Calculated properties

| Compound | Space group | Functional | Mean distance from Mo to its 3 nearest neighbours [Å] |
|---|---|---|---|
| Mo2SbS2 | P2_1/m | DFT (PBE) | 2.371 |